Simulation summary

PBE0-D3(BJ)//ωB97X-D3(BJ) run on gas-phase negative ion formation via e⁻ + TaCl₂Br₂ → TaCl₂Br + Br⁻ (remark: not checked against measurements; a ground state's spin is unsure) finished: thermochemical threshold energy at 0 K = 0.56 eV
transition-state theory on r2SCAN+rVV10 run on Si₃₆N₂₂C₂₈H₅₄ model of a-SiCN:H at 39 at% H, reaction Si-H + H2O → Si-OH + H2 of one molecule with one Si-H bond, scissile bond 1.49 Å, one site picked for a low-lying TS, Si reaction center bound to 1 H, 2 N and 1 C, departing H bound to 1 Si (remark: not checked against measurements; the glass is a bond-switching model; other bonds change too; rough, as the saddle's unstable mode wasn't resolved; no tunnelling or back reaction) finished: log10 of the prefactor in s⁻¹ (including the zero-point term, 900 °C) = 11.0
r²SCAN run on rutile SnO₂, Rh on the Sn site (RhSn), charge state -1 (remark: such values missed their lab check) finished: initial-state O 1s binding-energy shift from the perfect crystal (mean over 2 atoms 2.0 Å from the defect's centre) = -0.51 eV, initial-state O 1s binding-energy shift from the perfect crystal (mean over 4 atoms 2.1 Å from the defect's centre) = -0.55 eV, initial-state O 1s binding-energy shift from the perfect crystal (mean over 4 atoms 3.6 Å from the defect's centre) = -0.34 eV
rev-vdW-DF2 run on benzotriazole adsorbed on bare W(110), coverage 0.88 per nm², intact (remark: the same calculation in r2SCAN+rVV10 missed its lab check) finished: adsorption energy (negative if bound) = -3.78 eV
ωB97M-V//PBE0-D3(BJ) run on gaseous Pb(NMe2)2 finished: ground-state spin multiplicity = 1
transition-state theory on ωB97M-V//r2SCAN+rVV10 run on α-cristobalite SiO2(101) with 4.9 single silanols per nm², reaction O-SiMe2(NMe2)* + H2 → O-SiHMe2* + HNMe2 (co-reactant's ligand exchange; following O-H* + SiMe2(NMe2)2 → O-SiMe2(NMe2)* + HNMe2; the grafted Si is bonded to one O of the surface), 1.63 nm² cell (remark: r2SCAN+rVV10 missed its lab check on barriers) finished: log10 of the rate of crossing the barrier in s⁻¹ (from the gas at 1 Torr, per free site, 100 °C) = -24.9, log10 of the rate of crossing the barrier in s⁻¹ (from the gas at 1 Torr, per free site, 200 °C) = -18.9, log10 of the rate of crossing the barrier in s⁻¹ (from the gas at 1 Torr, per free site, 300 °C) = -15.0, log10 of the rate of crossing the barrier in s⁻¹ (from the gas at 1 Torr, per free site, 400 °C) = -12.2
r²SCAN run on amorphous InGaZnO4 of low density (4.75 g/cm³), 10 O atoms (those within 4 Å of the defect) at an O vacancy holding one H (charge -1; as H on metal; the missing O was bonded to 2 In and 1 Zn; nearest metals In at 2.1 Å, In at 2.1 Å, Zn at 2.2 Å, Zn at 2.7 Å and Zn at 3.6 Å) (remark: not checked against measurements; a learned potential made the glass; metals trap two of the electrons, and in HSE06 such forms are almost never as stable as charge +1; without the cell's charged background, about 0.2 eV higher per unit of positive charge) finished: mean initial-state O 1s binding-energy shift (relative to the same atoms without the defect) = -0.17 eV
scalar-relativistic ωB97M-V run on an isolated pair of neutral Sr and Hg atoms, lowest electronic state found, relative to the separate atoms (remark: not checked against measurements) finished: interaction energy (0.8 Å apart) = 685.6 eV, interaction energy (0.9 Å apart) = 421.5 eV, interaction energy (1 Å apart) = 264.8 eV, interaction energy (1.1 Å apart) = 170.6 eV, interaction energy (1.2 Å apart) = 112.6 eV, interaction energy (1.3 Å apart) = 75.75 eV